Computed values

Within r2SCAN+rVV10, tetragonal Li2CN2 (101) on InSe (0001) [P6_3/mmc] is found to have a work of separation of 0.247 J m-2, a d_min (film–substrate) of 2.74 Å and an interface dipole potential step ΔV of -0.0562 eV.

Within r2SCAN+rVV10 with HSE06 band edges, TiO2 (112) [I4_1/amd] deposited on cubic ZnS (100), coincidence cell 2 is found to have a valence band lineup (TiO2 measured from ZnS) of -1.48 eV and a conduction band lineup (TiO2 measured from ZnS) of -1.29 eV.